EuIrSn2 (#63) | DFT-PBEsol | DOS within ~0.2 eV of E_F: 1.626 states/eV per atom | near-E_F spin polarization: 77.43 % | max. atomic spin moment m_s: 6.719 μB
Sr3Au4Cu2 (#12), Zn dopant on a Cu site, 1-in-6 replacement | DFT-HSE06 | DOS within ~0.4 eV of E_F: 0.344 states/eV per atom
Ba2CdSb2 (#72) | DFT (LDA) | calculated largest spacing between adjacent energy levels near the Fermi level: 0.275 eV | calculated E_gap (HOMO-LUMO): 0.275 eV
Au6Zn8Ga (R-3), (10-11) surface, 11.9 Å film | DFT-HSE06 (remark: doubtful: the cells may differ in a second way, such as a distortion that only some of them made, so their differences needn't come from the stated change) | workfunction: 4.55 eV
Cd2ZnS2Te (Imm2), (010) surface, 6.3 Å film | DFT-r2SCAN | conduction band minimum below the vacuum level: 3.92 eV
In2TeSe (P-3m1), sheet, 1 layer | DFT (LDA) | directionally averaged hole effective mass (harmonic mean): 0.220 mₑ
Ba2CdAsBi (#36), (110)-oriented surface, 18.3 Å slab | DFT-r2SCAN | VBM depth below vacuum: 2.63 eV
Sr2CoCuP2 (P-6m2), (11-20) surface, 3.9 Å film | DFT-PBEsol | E_surf: 1.08 J m-2
Sn4Hf3ZrS12 (#6) | DFT-r2SCAN | density: 5.005 g cm⁻³ | avg. NN distance r_NN: 2.550 Å | cell length a: 9.401 Å | unit-cell parameter b: 3.711 Å | unit cell dimension c: 14.13 Å | lattice angle β of the conventional cell: 90.13 °
Ru3Ir2NiAl2, (110) film, about 8 Å thick (on the ordered crystal's own axes), with Ga for the outermost Al | DFT-HSE06 | DOS within ~0.2 eV of E_F: 0.736 states/eV per atom
Ga2Te5 (#12), neutral Ga-site vacancy, supercell size: 35 atoms, chemical potential limit: Te-rich | r2SCAN+D3(BJ)-ATM | formation energy: 1.52 eV
TiTa2W8 (C2/m) | DFT-PBEsol | formation enthalpy: -0.08 eV/atom